Computed values

When Ti2PtAl3 in P63/mmc (+2% (0001) biaxial strain) is calculated with PBEsol (remark: doubtful), the net magnetization is 0.1 μB per atom. We ran TASK on MnCu3Al2 in Cmmm (under 8 GPa) and found that its net magnetization is 0.6 μB per atom. We ran mBJ on alpha-MnSO4 (+3% [010]/[100] shear strain) and found that its net magnetization is 0.8 μB per atom. We ran HSE06+D3(BJ) on VTe2 in R3m (under 0.5 GPa) and found that its net magnetization is 0.3 μB per atom. When Mo3Pt12Al in P4/mmm is calculated with r²SCAN, the net magnetization is 0.3 μB per atom. When Fe5Pt4Ni in Pmmm (+3.6% (001) biaxial strain) is calculated with r²SCAN, the net magnetization is 1.8 μB per atom. When NaCoRhF6 in P312 is calculated with rSCAN, the net magnetization is 0.3 μB per atom. We ran HSE06 on C6H18Cr2N12 in R-3 (under 2 GPa) and found that its net magnetization is 0.2 μB per atom.